crystal, space group, theory, result
TaPrNaKO5, "P4/nmm, No. 129", r²SCAN, mean Bader basin volume V_Bader of K 20.2 Å^3; mean Bader basin volume V_Bader of Na 8.2 Å^3; mean Bader basin volume V_Bader of Pr 16.8 Å^3; mean Bader basin volume V_Bader of Ta 10.5 Å^3; mean Bader basin volume V_Bader of O 16.4 Å^3
Ru3MgSc4, "P4/mmm, No. 123", r²SCAN, mean Bader basin volume V_Bader of Sc 11.2 Å^3; mean Bader basin volume V_Bader of Mg 7.8 Å^3; mean Bader basin volume V_Bader of Ru 29.2 Å^3
TiSrGeO5, "C2/c, No. 15", r²SCAN, mean Bader basin volume V_Bader of Sr 16.2 Å^3; mean Bader basin volume V_Bader of Ti 6.9 Å^3; mean Bader basin volume V_Bader of Ge 7.8 Å^3; mean Bader basin volume V_Bader of O 14.2 Å^3
MoSb2Se, P21/c, r²SCAN, mean Bader basin volume V_Bader of Mo 15.0 Å^3; mean Bader basin volume V_Bader of Sb 30.3 Å^3; mean Bader basin volume V_Bader of Se 26.0 Å^3
AlGaCa3, "Cmcm, No. 63", r²SCAN, mean Bader basin volume V_Bader of Ca 17.8 Å^3; mean Bader basin volume V_Bader of Ga 43.7 Å^3; mean Bader basin volume V_Bader of Al 45.2 Å^3
In4Pt2La5, "Pbam, No. 55", r²SCAN, mean Bader basin volume V_Bader of La 24.1 Å^3; mean Bader basin volume V_Bader of Pt 28.4 Å^3; mean Bader basin volume V_Bader of In 32.5 Å^3
FeLiGe2O6, "C2/c, No. 15", r2SCAN+U, mean Bader basin volume V_Bader of Li 3.3 Å^3; mean Bader basin volume V_Bader of Fe 7.6 Å^3; mean Bader basin volume V_Bader of Ge 7.7 Å^3; mean Bader basin volume V_Bader of O 13.8 Å^3
La2Pt3Ge, Pmm2, r²SCAN, mean Bader basin volume V_Bader of La 20.7 Å^3; mean Bader basin volume V_Bader of Pt 25.0 Å^3; mean Bader basin volume V_Bader of Ge 19.5 Å^3
PbZr2C, "P63/mmc, No. 194", r²SCAN, mean Bader basin volume V_Bader of Zr 14.5 Å^3; mean Bader basin volume V_Bader of Pb 30.4 Å^3; mean Bader basin volume V_Bader of C 15.3 Å^3
NpFeCdO6, "P42nm, No. 102", r2SCAN+U, mean Bader basin volume V_Bader of Cd 13.7 Å^3; mean Bader basin volume V_Bader of Fe 7.8 Å^3; mean Bader basin volume V_Bader of Np 13.3 Å^3; mean Bader basin volume V_Bader of O 13.3 Å^3
RbRhF4, C2/c, r²SCAN, mean Bader basin volume V_Bader of Rb 24.3 Å^3; mean Bader basin volume V_Bader of Rh 12.1 Å^3; mean Bader basin volume V_Bader of F 13.4 Å^3
Ga7Zn5Sr, "Imm2, No. 44", r²SCAN, mean Bader basin volume V_Bader of Sr 18.3 Å^3; mean Bader basin volume V_Bader of Zn 15.8 Å^3; mean Bader basin volume V_Bader of Ga 18.8 Å^3
RuCo3La2P4, "P-4m2, No. 115", r²SCAN, mean Bader basin volume V_Bader of La 18.7 Å^3; mean Bader basin volume V_Bader of Co 11.9 Å^3; mean Bader basin volume V_Bader of Ru 16.3 Å^3; mean Bader basin volume V_Bader of P 16.0 Å^3
SnInZnSc, "Pmmm, No. 47", r²SCAN, mean Bader basin volume V_Bader of Sc 12.5 Å^3; mean Bader basin volume V_Bader of Zn 18.9 Å^3; mean Bader basin volume V_Bader of In 24.1 Å^3; mean Bader basin volume V_Bader of Sn 27.3 Å^3
Ga3RuBa, "Pm-3m, No. 221", r²SCAN, mean Bader basin volume V_Bader of Ba 27.3 Å^3; mean Bader basin volume V_Bader of Ru 21.9 Å^3; mean Bader basin volume V_Bader of Ga 21.2 Å^3
IrRh5, "C2/m, No. 12", r²SCAN, mean Bader basin volume V_Bader of Rh 13.5 Å^3; mean Bader basin volume V_Bader of Ir 15.2 Å^3
SrLi2GeS4, "I-42m, No. 121", r²SCAN, mean Bader basin volume V_Bader of Li 3.9 Å^3; mean Bader basin volume V_Bader of Sr 19.2 Å^3; mean Bader basin volume V_Bader of Ge 12.1 Å^3; mean Bader basin volume V_Bader of S 32.3 Å^3
BeH2Br2, "C2/c, No. 15", r2SCAN+rVV10, mean Bader basin volume V_Bader of Be 2.2 Å^3; mean Bader basin volume V_Bader of H 9.4 Å^3; mean Bader basin volume V_Bader of Br 35.6 Å^3
RhGaNiO4, "P4122, No. 91", r2SCAN+U, mean Bader basin volume V_Bader of Ni 8.3 Å^3; mean Bader basin volume V_Bader of Ga 9.1 Å^3; mean Bader basin volume V_Bader of Rh 11.3 Å^3; mean Bader basin volume V_Bader of O 11.1 Å^3
Pt4PdV3, "Pmmm, No. 47", r²SCAN, mean Bader basin volume V_Bader of V 9.7 Å^3; mean Bader basin volume V_Bader of Pd 14.7 Å^3; mean Bader basin volume V_Bader of Pt 18.1 Å^3
Ga2Tl3LiI6, "C2/m, No. 12", r2SCAN+rVV10, mean Bader basin volume V_Bader of Li 4.5 Å^3; mean Bader basin volume V_Bader of Tl 33.3 Å^3; mean Bader basin volume V_Bader of Ga 24.5 Å^3; mean Bader basin volume V_Bader of I 47.6 Å^3
AlAuMgSc, "F-43m, No. 216", r²SCAN, mean Bader basin volume V_Bader of Sc 11.6 Å^3; mean Bader basin volume V_Bader of Mg 5.9 Å^3; mean Bader basin volume V_Bader of Au 31.9 Å^3; mean Bader basin volume V_Bader of Al 24.5 Å^3
ThMgBa2S5, "Cmc21, No. 36", r2SCAN+rVV10, mean Bader basin volume V_Bader of Ba 26.2 Å^3; mean Bader basin volume V_Bader of Mg 6.3 Å^3; mean Bader basin volume V_Bader of Th 21.0 Å^3; mean Bader basin volume V_Bader of S 32.3 Å^3
Pt2Pd4Y2B, "I4/mmm, No. 139", r²SCAN, mean Bader basin volume V_Bader of Y 13.3 Å^3; mean Bader basin volume V_Bader of Pd 17.8 Å^3; mean Bader basin volume V_Bader of Pt 20.9 Å^3; mean Bader basin volume V_Bader of B 6.2 Å^3